Simulation summary

compound, symmetry, case, theory, remark, result
rhombohedral NbZrC2(10-11) surface, R-3m, half a plane of Zr termination above C, r2SCAN, -, work function Φ 2.28 eV
hafnon (HfSiO4), -, defect pair of a substitutional nitrogen impurity at the oxygen site and a substitutional fluorine impurity at the oxygen site, r2SCAN, F_O–N_O(+5) may not be converged; the host may rearrange around F_O–N_O(+5), metastable charge-state transition level (5+/4+) referenced to the VBM -0.18 eV
trigonal PtCo2Te6, P-31m, -, r2SCAN+rVV10, -, exfoliation energy 37.5 meV Å⁻²; exfoliation energy 162 meV atom⁻¹; N(EF) of the monolayer 0.42 per eV per atom; work function of the layer 5.15 eV; layer height h from lowest to highest nucleus 2.92 Å
monoclinic FeMnBaF7(010) surface, P2_1/c, "F termination above F, from the bulk band edges", HSE06, -, ionisation energy 6.98 eV
hexagonal GaAuZr, P6_3/mmc, -, r2SCAN, -, enthalpy of formation -0.63 eV per atom
monoclinic Hf2Y2N3(001) surface, C2/m, Hf termination above N, r2SCAN, -, directionally averaged tensile surface stress 1.1 N/m
rhombohedral Pt3Ca2O8, R-3m, self-localized electron, r2SCAN, -, polaron stabilization energy 0.55 eV; Ec − Et 1.52 eV; lattice distortion energy 0.97 eV; hopping activation energy Ea 0.31 eV
Cu2TiSe3, C2/m, "N on Se's site, site 4i at 0.09 0 0.84, in the growth that favours it most", r2SCAN with HSE06 band edges, -, energy of defect formation with the Fermi level at the gap centre 1.69 eV